zincblende gallium arsenide (space group F-43m), Ga vacancy, charge -1, spin 1, about C3v symmetry, nucleus: As with 3 Ga at 2.44 to 2.46 Å, with the most spin, mean of 3 alike; PBEsol on HSE06 geometries (remark: probably depends on the cell's size; the isotropic part lacks core polarization; in a test radical the isotropic part was over 25% off the all-electron value); isotropic part of the ⁷⁵As hyperfine interaction 141 MHz; b(⁷⁵As) (anisotropic hf term, A∥ = a + 2b) 38.8 MHz